Crystal & System & Method & Remark & Result \\
\hline
oxygen vacancy near the a-SiO₂/β-Ga₂O₃(2̄01) interface & 6.1 Å into β-Ga₂O₃ from interface 2, site bonded to 4 Ga & TASK & one site in one model; not converged with the cell's size; an unsure charge correction; the same calculation in HSE06 missed its lab check & effective electron correlation energy, U_eff, of the defect in charge state +1 -1.01 eV \\
interstitial O atom close to the interface between SiO₂ and 4H-SiC(112̄0) & 0.6 Å from interface 1 in a-SiO₂, bonded to 2 Si for q = +2 and to 2 Si for q = -2 & r²SCAN & one site in one model; its rebonding leaves an atom further out short of a bond; the defect moves or rebonds away from this site; not converged with the cell's size; its depth differs with its charge; the same calculation in HSE06 missed its lab check & effective electron correlation energy, U_eff, of the defect in charge state -1 -0.52 eV \\
Ga vacancy near the pseudomorphic Al₀.₂₅Ga₀.₇₅N/GaN(0001) interface & 6.1 Å from interface 2 into the Al₀.₂₅Ga₀.₇₅N facing the N-polar (0001̄) face of GaN, bonded to 4 N & r²SCAN & one site in one model; the defect moves or rebonds away from this site; includes a wider rearrangement of the stack; not converged with the cell's size; a broken-symmetry spin state; the same calculation in HSE06 missed its lab check & effective electron correlation energy, U_eff, of the defect in charge state +2 -0.77 eV \\
Ga vacancy near the Al₂O₃/Ga-terminated GaAs(001) interface & at 6.1 Å into GaAs off interface 1, the cation-terminated GaAs (001) upper face bordering Al₂O₃, with bonds to 4 As & r²SCAN & one site in one model; not converged with the cell's size; a broken-symmetry spin state; the same calculation in HSE06 missed its lab check & effective electron correlation energy, U_eff, of the defect in charge state -2 0.40 eV \\
interstitial-type Ga defect near the boundary of non-crystalline Al₂O₃ on non-crystalline InGa₃Zn₂O₈ & 1.3 Å into the amorphous InGa3Zn2O8 from interface 1, bonded to 4 O at charge +3, bonded to 1 Ga + 3 O at charge +1 & HISS & one site in one model; includes a wider rearrangement of the stack; the defect moves or rebonds away from this site; not converged with the cell's size; an unsure charge correction; the same calculation in HSE06 missed its lab check & effective electron correlation energy, U_eff, of the defect in charge state +2 -2.39 eV \\
N replacing O near the interface of SiO₂ on the polar GaN surfaces & depth 5.8 Å in a-SiO₂ from interface 1 with the Ga face (0001) of GaN, site with 2 Si neighbours & r²SCAN & one site in one model; the same calculation in HSE06 missed its lab check & effective electron correlation energy, U_eff, of the defect in charge state 0 2.19 eV \\
N replacing O near the interface of SiO₂ on the polar Al₀.₂₅Ga₀.₇₅N surfaces & depth 2.5 Å in a-SiO₂ from interface 2 with the N face (0001̄) of Al₀.₂₅Ga₀.₇₅N, site with 2 Si neighbours & HSE & one site in one model; this method missed its lab check & effective electron correlation energy, U_eff, of the defect in charge state 0 0.99 eV \\
O vacancy near the interface of HfO₂/SiO₂ on Si(110) & 0.1 Å into the amorphous HfO2 from interface 2, the first interface of SiO2 with HfO2, at a site bonded to 2 Hf + 1 Si & TASK & one site in one model; a nearby site is lower; a lower state of another sort isn't counted; a lower structure may be missing; the same calculation in HSE06 missed its lab check & effective electron correlation energy, U_eff, of the defect in charge state +1 0.39 eV \\